Calculated properties

hexagonal BN, antisite boron on the nitrogen sublattice paired with antisite nitrogen on the boron sublattice, at the measured lattice, charge +1, spin 1/2, about Cs symmetry, nucleus: B with 3 N at 1.39 to 1.55 Å, 2.45 Å from the atom with the most spin by r²SCAN on HSE06 geometries → e²qQ/h for ¹¹B 3.38 MHz, net spin within the atom's Voronoi cell 0.009 electrons